First-principles data

According to HSE06, YTiAg4 (Cmmm, #65) has a magnetic moment per atom of 0.19 μ_B/atom.
According to LDA, V4S3O3 (C2, #5) has a magnetic moment per atom of 0.73 μ_B/atom.
According to PBEsol+SOC, antiperovskite Co3CuN has a magnetic moment per atom of 0.81 μ_B/atom.
At the optB88-vdW+U+SOC level, Gd3AlC (Pm-3m, #221) (-2.4% biaxial strain in the (001) plane) shows a magnetic moment per atom of 4.23 μ_B/atom.
At the HSE06 level, Ba2IrNiO6 (I4/mmm, #139) (on the lattice of Sr2IrNiO6) shows a magnetic moment per atom of 0.50 μ_B/atom.
At the r2SCAN level, FeO (Cmcm) shows a magnetic moment per atom of 0.00 μ_B/atom.
According to mBEEF, NiCo2Pt (P4/mmm, #123) has a magnetic moment per atom of 1.29 μ_B/atom.
According to PBEsol, epsilon-Mn4N (at 3 GPa) has a magnetic moment per atom of 0.32 μ_B/atom. Experimentally, Mn4N (Pm-3m) at ambient pressure has a saturation moment per atom of 0.192 μB (0 K).
At the LDA level, Sr2Cr3As2O2 (I-4m2, #119) shows a magnetic moment per atom of 0.37 μ_B/atom.
At the r2SCAN level, Co4AlIn2Ge (Pmmm, #47) shows a magnetic moment per atom of 0.34 μ_B/atom.
According to r2SCAN+rVV10, CdV2Te4 (C2/m, #12) has a magnetic moment per atom of 0.57 μ_B/atom.
According to HSE06, B20 MnSi (P213) has a magnetic moment per atom of 1.28 μ_B/atom. In experiments on MnSi (P213), the saturation moment per atom is 0.2 μB (magnetization measurement).
According to r2SCAN+rVV10, Fe2Mn2Al (R-3m, #166) has a magnetic moment per atom of 2.34 μ_B/atom.
At the r2SCAN+D3(BJ) level, YTiBr6 (R3, #146) shows a magnetic moment per atom of 0.12 μ_B/atom.
At the PBEsol level, FeRh3Al2 (P4/mmm, #123) (-1.5% uniaxial strain along [100]) shows a magnetic moment per atom of 0.68 μ_B/atom.
At the r2SCAN+rVV10 level, L11 CuNi (remark: doubtful) shows a magnetic moment per atom of 0.14 μ_B/atom.